DFT results

Compound	Space group	Case	Theory	Remark	Result
chalcopyrite cadmium germanium arsenide	#122	-	LDA (VWN)	doubtful: the k-points may have missed a band edge, or a crossing of bands	calculated gap between the highest occupied and lowest unoccupied levels 0.197 eV
copper niobate	#2	substitutional silver impurity at the copper site (Ag_Cu), 1 in 4	HSE06	not the ground state	calculated gap between the highest occupied and lowest unoccupied levels 2.120 eV; net magnetic moment of the simulation cell (spin only) 2 Bohr magnetons; largest atomic spin magnetic moment 0.775 Bohr magnetons